First-principles data

Formula	Symmetry	Case	Theory	Remark	Result
Cu3Mn	Pm-3m	-	MACE-MPA-0 (machine-learned potential)	not the ground state; without LO-TO splitting	highest zone-center phonon frequency 225 cm⁻¹
Sb2NAs	P-4m2	on the lattice of In2NAs	LDA	-	density of states within about 0.2 eV of the Fermi level 0.250 states/eV per atom; mean Fermi velocity 4.564 10⁵ m/s
GePb7C7Sn	P3m1	-	PBEsol	-	volume 19.5 Å³ per atom
Cs2SiCl2F4	I4/mmm	+0.5% biaxial strain in the (110) plane	PET-MAD-S 1.6 (machine-learned potential)	-	volume 22.9 Å³ per atom
GeTiCSn	Pmm2	-	MACE-MPA-0 (machine-learned potential)	doubtful: it relaxed to a cell whose proportions differ from the given one's by over 8%	shear modulus (Hill average) 20.83 GPa; Young's modulus (Hill average) 56.72 GPa; Poisson's ratio (Hill average) 0.362; longitudinal speed of sound in a polycrystal 4.248 km/s; transverse speed of sound in a polycrystal 1.977 km/s; elastic Debye temperature 246.0 K
θ-Al2O3	C2/m	-	PBEsol	-	mean electron effective mass 0.38 electron masses
NbPb2ScO6	Amm2	-2% biaxial strain in the (001) plane	PBEsol	-	energy relative to the unstrained cell 9.564 meV/atom; mean in-plane stress, positive in tension -5.444 GPa
ScGeBiS4	-	sheet	PBEsol	doubtful	electron affinity 5.41 eV
ordered In0.75Ga0.25Te0.5Se0.5	P3m1	-	SevenNet-l3i5+D3(BJ) (machine-learned potential)	-	elastic constant C44 5.41 GPa; Poisson's ratio (Hill average) 0.343
Ni3Fe2Mn	P4/mmm	-0.5% biaxial strain in the (001) plane	rSCAN	-	density of states within about 0.2 eV of the Fermi level 0.550 states/eV per atom; spin polarisation near the Fermi level -41.73 %; largest spin moment on one atom 3.392 μB
Al6FeEr4Si6	Im-3m	-	PBE	-	lattice constant a 8.348 Å
Nb2Se5	Pbam	-	LDA	doubtful: it includes the strain energy of another functional's geometry	formation energy -0.35 eV per atom
Nb2Ta2Zr3N7	R3m	-	PET-OMAD-S (machine-learned potential)	-	shear modulus (Hill average) 128.8 GPa; Young's modulus (Hill average) 332.9 GPa; elastic constant C11 425.4 GPa; elastic constant C12 158.7 GPa; elastic constant C13 216.2 GPa; elastic constant C33 372.6 GPa
ordered Hf0.25Zr0.5Ti0.25O2	Pm	-3% biaxial strain in the (001) plane	SevenNet-l3i5+D3(BJ) (machine-learned potential)	-	energy relative to the unstrained cell 2.932 meV/atom; mean in-plane stress, positive in tension -0.817 GPa
PbCuZr	P63/mmc	+2.4% biaxial strain in the (0001) plane	rev-vdW-DF2	-	density of states within about 0.2 eV of the Fermi level 0.433 states/eV per atom
ordered Sr0.5Ca0.5ZrO3	P4/mmm	-	r2SCAN	doubtful	hole mass (harmonic mean over directions) 1.283 m_e